RPBE-D3//r²SCAN+rVV10 gives ZrCl4 adsorbate on a bare m-HfO2(-111) slab (coverage 0.76 × 10¹⁴ cm⁻², molecular state) (remark: not checked against measurements; partly dissociated, with a bond stretched by over 18%) an adsorption energy (negative if bound) of -2.52 eV.